Calculated properties

Compound	Space group	System	Method	Remark	Result
laurionite-type Ba(OH)I	-	-	r2SCAN+rVV10	-	computed band gap 4.71 eV
Cr2F7	Imma	-	r2SCAN+U	-	mean phonon frequency (Cr) 351 cm-1; mean phonon frequency (F) 329 cm-1
CdZnSe2	I-42d	-	r2SCAN+rVV10 and r2SCAN	signs depend on the cell's orientation	piezoelectric stress coefficient (e14) 0.16 C/m²; piezoelectric stress coefficient (e36) 0.16 C/m²
YOF	P21/c	free holes	HSE06 with spin–orbit coupling	-	Seebeck coefficient at 600 K (doping 1e+18 per cm³) 831 μV/K; Seebeck coefficient at 600 K (doping 1e+19 per cm³) 633 μV/K; Seebeck coefficient at 600 K (doping 1e+20 per cm³) 434 μV/K; Seebeck coefficient at 600 K (doping 1e+21 per cm³) 236 μV/K
ThNCl	P4/nmm	at 600 K	r2SCAN	-	frequency below which heat is carried (50%) 89 cm-1; frequency below which heat is carried (90%) 456 cm-1
Cs2RbYF6	Fm-3m	free holes	r2SCAN with spin–orbit coupling	-	Seebeck coefficient at 900 K (doping 1e+18 per cm³) 934 μV/K; Seebeck coefficient at 900 K (doping 1e+19 per cm³) 736 μV/K; Seebeck coefficient at 900 K (doping 1e+20 per cm³) 538 μV/K; Seebeck coefficient at 900 K (doping 1e+21 per cm³) 339 μV/K
rock-salt HfC	Fm-3m	-	r2SCAN	-	mean phonon frequency (Hf) 160 cm-1; mean phonon frequency (C) 564 cm-1
Na2UTeO7	Ama2	electrons	r2SCAN with spin–orbit coupling	The electrons are so heavy that they may hop rather than move in bands, which the calculation assumes	Seebeck coefficient at 600 K (doping 1e+18 per cm³) -801 μV/K; Seebeck coefficient at 600 K (doping 1e+19 per cm³) -603 μV/K; Seebeck coefficient at 600 K (doping 1e+20 per cm³) -404 μV/K; Seebeck coefficient at 600 K (doping 1e+21 per cm³) -202 μV/K
Zr3NbC2N2	R-3m	-	r2SCAN	-	resistivity at 300 K 23.0 μΩ cm
PbSb2O6	P-31m	-	r2SCAN	-	mean phonon frequency (Pb) 67 cm-1; mean phonon frequency (Sb) 235 cm-1; mean phonon frequency (O) 451 cm-1
CsKNa2Li12Si4O16	I4/m	-	r2SCAN	-	isochoric specific heat at 298 K 0.945 J/(g K)
Cs8Ta6O19	I4/m	at 600 K	r2SCAN	-	median free path (heat carriers) 3.3 nm; median speed (heat carriers) 1.3 km/s; median lifetime (heat carriers) 2.9 ps
Sr3Ga2As4	C2/c	free holes	HSE06 with spin–orbit coupling	-	Seebeck coefficient at 600 K (doping 1e+18 per cm³) 456 μV/K; Seebeck coefficient at 600 K (doping 1e+19 per cm³) 264 μV/K; Seebeck coefficient at 600 K (doping 1e+20 per cm³) 109 μV/K
Rb3V5O14	P31m	-	r2SCAN	-	energy above hull 0.0 meV/atom; cohesive energy 5.52 eV/atom; density 3.50 g/cm³
LaGaOSe2	Pca21	-	r2SCAN	-	formation energy -2.06 eV/atom
Ca2MnAs2	Cmc21	-	r2SCAN and PBEsol+U	-	largest shear thickness coupling k2 5.1 %; largest clamped film e31f 0.62 C/m²; largest harvesting figure 2.7 GPa
AgIn2SbTe2	I-4m2	-	r2SCAN+rVV10	may be too low, without LO-TO splitting	highest phonon frequency 190 cm-1
SiO2	P6222	free holes	r2SCAN with spin–orbit coupling	-	Seebeck coefficient at 600 K (doping 1e+18 per cm³) 851 μV/K; Seebeck coefficient at 600 K (doping 1e+19 per cm³) 653 μV/K; Seebeck coefficient at 600 K (doping 1e+20 per cm³) 455 μV/K; Seebeck coefficient at 600 K (doping 1e+21 per cm³) 257 μV/K
Sc2O3	R-3c	holes	HSE06 with spin–orbit coupling	-	Seebeck coefficient at 300 K (doping 1e+18 per cm³) 777 μV/K; Seebeck coefficient at 300 K (doping 1e+19 per cm³) 580 μV/K; Seebeck coefficient at 300 K (doping 1e+20 per cm³) 387 μV/K; Seebeck coefficient at 300 K (doping 1e+21 per cm³) 219 μV/K
Ca3HfZr2N6	C2/m	free holes	r2SCAN with spin–orbit coupling	The undoped crystal's own electrons and holes change the coefficient by 10 μV/K or more up to 10¹⁸ per cm³ at 900 K, and the second set's often at heavier doping and lower temperature too. Those values hang on the gap, and on giving electrons and holes the same relaxation time. r2SCAN usually makes a gap too narrow. HSE06 gives these bands a gap of 1.38 eV	highest power factor over relaxation time (with a coefficient of at least 100 microvolt per K, 600 K) 17 ×10¹⁰ W/(m K² s)
La3AgGeS7	P63	free holes	HSE06 with spin–orbit coupling	-	Seebeck coefficient at 900 K (doping 1e+18 per cm³) 724 μV/K; Seebeck coefficient at 900 K (doping 1e+19 per cm³) 526 μV/K; Seebeck coefficient at 900 K (doping 1e+20 per cm³) 329 μV/K; Seebeck coefficient at 900 K (doping 1e+21 per cm³) 141 μV/K
δ-Lu6UO12	-	-	r2SCAN	-	electron Frohlich coupling 11.5; hole Frohlich coupling 4.93; hole polaron binding 336 meV; mean longitudinal polar phonon 63 meV
CaLaFeMoO6	Pc	-	r2SCAN+U and HSE06	signs depend on the cell's orientation	piezoelectric strain coefficient (d31) -0.3 pC/N; piezoelectric strain coefficient (d32) 0.9 pC/N; piezoelectric strain coefficient (d33) -0.7 pC/N; piezoelectric strain coefficient (d35) 0.7 pC/N
ZnSiSb2	I-42d	holes	HSE06 with spin–orbit coupling	-	highest power factor over relaxation time (300 K) 4.5 ×10¹⁰ W/(m K² s); highest power factor over relaxation time (600 K) 17 ×10¹⁰ W/(m K² s); highest power factor over relaxation time (900 K) 36 ×10¹⁰ W/(m K² s)